Simulation summary

## NH4RbCd2F6 (Pmn21)
r²SCAN+rVV10 results
theoretical band gap: 4.0 eV

## LiCa₃SbO₆ (011̄2) (R3̄c, rhombohedral)
r2SCAN meta-GGA results
surface energy: 1.2 J/m2